Formula; Symmetry; Functional; Remark; Highest-frequency Γ mode without LO–TO splitting [cm⁻¹]
Al4Co2Ru3Ta; #38; r2SCAN meta-GGA; without LO-TO splitting; 390
HfGeN2O; Cc; DFT (PBEsol); without LO-TO splitting; 891
Ni8Ti; #139; MEAM (force field); without LO-TO splitting; 288
Ni2Co5Fe; #139; DFT (PBEsol); without LO-TO splitting; 286
TiNb3Hf2C6; #12; PET-OMat-S (machine-learned potential); without LO-TO splitting; 686
Mg2CdZnS4; Cm; DFT (PBEsol); without LO-TO splitting; 359
Sc5FeZn4; P4/mmm; DFT (PBEsol); without LO-TO splitting; 295
Nb2Co3Zn2; R-3m; DFT (PBEsol); without LO-TO splitting; 266